Calculated properties

r²SCAN+U run on Ba3 Cr2 La2 O15 Ti3 (Cmmm, orthorhombic) finished: formation energy per atom = -3.3 eV/atom
r2SCAN run on Pd3CuGa (Cmcm) finished: formation energy per atom = -0.4 eV/atom
r²SCAN+rVV10 run on As1 La4 P1 Te2 (P2/m, monoclinic) finished: formation energy per atom = -1.9 eV/atom
r2SCAN run on Al1 Ge3 Ti2 (Amm2, orthorhombic) finished: formation energy per atom = -0.5 eV/atom
r²SCAN+rVV10 run on RbBrCl6 (C2/m) finished: formation energy per atom = -0.7 eV/atom
r²SCAN+U run on Al6 Mn1 O19 Si4 (P21/m, monoclinic) finished: formation energy per atom = -3.1 eV/atom
r²SCAN+rVV10 run on C5H6AgNO3 (P21/c) finished: formation energy per atom = -0.4 eV/atom
r²SCAN+rVV10 run on Ta2VSe6 (C2/m) finished: formation energy per atom = -0.9 eV/atom
r2SCAN run on Mo1 Nb1 Ti3 (C2/m, monoclinic) finished: formation energy per atom = 0.0 eV/atom
r2SCAN run on Er1 Li1 S2 (R-3m, rhombohedral) finished: formation energy per atom = -2.1 eV/atom
r²SCAN+rVV10 run on At1 Cl1 Ga1 (C2/m, monoclinic) finished: formation energy per atom = -0.8 eV/atom
r2SCAN run on Ga12 Sc3 Ti1 (P4/mmm, tetragonal) finished: formation energy per atom = -0.5 eV/atom